* hexagonal Nb3C14Te6 [P-6, hexagonal]: r2SCAN+rVV10 formation energy from the elements -0.20 eV per atom
* Ge4Te2SeS [P1]: GGA-PBE net magnetic moment μ 0.00 μ_B/atom